Formula & Symmetry & Functional & Result \\
\hline
C11H11N5O7 & P-1 & r2SCAN+rVV10 & electrons per atom (filled shells, C 2p) 2.6; band centre from the valence band top (filled shells, C 2p) -5.35 eV; electrons per atom (filled shells, H 1s) 0.6; band centre from the valence band top (filled shells, H 1s) -5.92 eV; electrons per atom (filled shells, O 2p) 4.4; band centre from the valence band top (filled shells, O 2p) -3.55 eV \\
Ag2 Cu1 N4 O12 & P-1 & r2SCAN & bulk modulus 22 GPa \\